Computed values

With ωB97M-V//ωB97X-D3(BJ), we obtain for the gas-phase dissociative electron attachment e⁻ + GeMe3(SMe) → GeMe3 + SMe⁻ (remark: not checked against measurements) a thermochemical onset at 0 K of 1.57 eV.
Calculations on the gas-phase dissociative ionization e⁻ + (CH2SiCl2)2 → C2H3Cl4Si2 (SMILES Cl[Si]1(Cl)[CH][Si](Cl)(Cl)C1) + H⁺ + 2 e⁻ (parent molecule: 1,1,3,3-tetrachloro-1,3-disilacyclobutane) with r2SCAN-D4//ωB97X-D3(BJ) (remark: not checked against measurements) yield a thermochemical onset at 0 K of 17.65 eV.
With CCSD(T)//ωB97X-D3(BJ), we obtain for the electron-attachment-induced fragmentation of vapor-phase NiCl(NH2) into Ni(NH2)⁻ and neutral Cl (remark: not checked against measurements; a ground state's spin is unsure; an electronic state is unsure) a thermochemical onset at 0 K of 3.51 eV.
Calculations on the gas-phase dissociative ionization e⁻ + TaH2Cl → TaHCl + H⁺ + 2 e⁻ with PBE0-D3(BJ)//ωB97X-D3(BJ) (remark: not checked against measurements; a ground state's spin is unsure) yield a thermochemical onset at 0 K of 16.76 eV.